Computed values

* hexagonal chromium disilicide: r2SCAN ε_∞ (r2SCAN) 26.78; vs experimental value: electronic permittivity = 28.1
* Ca6SnO8 [Fm-3m], Nb on Sn's site: the study of a defect in HSE06 (with r2SCAN's lattice and size correction) deepest defect transition level measured from the nearer of the VBM and CBM (HSE06) 0.65 eV, Nb donor level below the conduction band minimum (HSE06) 0.65 eV
* BaOTeZn [P63mc]: r2SCAN ε_∞ (r2SCAN) 5.53
* Al5Sb3Te3 [Pmm2]: a fit to the RPA's screening (on r2SCAN's bands) screening wave vector 1.13 Å⁻¹
* magnesium heptaboride (MgB7) [Imma], H interstitial defect: r2SCAN partial atomic volume of a single added H atom 3.9 Å³, M_tot(host cell + one H atom) − M_tot(host cell) 0.00 μ_B
* CaNiO8Pd3 [R-3m]: r2SCAN calculated band-gap energy 1.32 eV
* Co4Fe5Ge [C2/m], Ag as a dilute alloying solute: r2SCAN ΔH_sol(Ag) 1.71 eV, Ag solution enthalpy at saturation 1.71 eV, ΔV per Ag atom 8.9 Å³
* DyFeBr [R-3m]: r2SCAN bulk modulus B 29 GPa
* CdMg2S2Se [Cmc21]: r2SCAN ε_∞ (r2SCAN) 4.46
* As32Be7Cd8Si16Zn(103) surface [I-4]: r2SCAN (remark: may be polar) specific surface energy 0.81 J/m^2
* spinel mercury chromite: HSE06 calculated band-gap energy 2.41 eV
* HfZr7 [P-6m2]: r2SCAN mean surface energy of the equilibrium morphology 1.82 J/m^2, area fraction of the dominant facet family in the Wulff shape 44 %, flatness of the Wulff construction 1, particle elongation (Gibbs–Wulff construction) 1.07, Wadell sphericity of the Wulff polyhedron 0.97, nanoparticle formation energy (size 5 nm) 0.340 eV per atom
* RuScSi(10-11) surface [P-62m], sites: 1: RPA, on RPBE's structures adsorption energy ΔE_ads of H at the random-phase approximation (RPA) level -0.96 eV
* Lu2Pt [Pnma], (010) surface: r2SCAN specific surface energy 1.31 J/m^2
* AlBiCdTe [R3m]: r2SCAN+rVV10 G-modulus 19 GPa, E-modulus 51 GPa
* Ag8BiBr48Cs16Sc7 [Fm-3m]: HSEsol net spin moment 0.00 μ_B/atom